PtNi₃FeY (No. 187) | r²SCAN | density of states within about 0.4 eV of the Fermi level 0.794 states/eV per atom | spin polarisation near the Fermi level -54.82 % | largest spin moment on one atom 3.018 μB
LaBC (No. 107), (100)-oriented surface, thickness t = 8.0 Å | r²SCAN+SOC | electron affinity 1.35 eV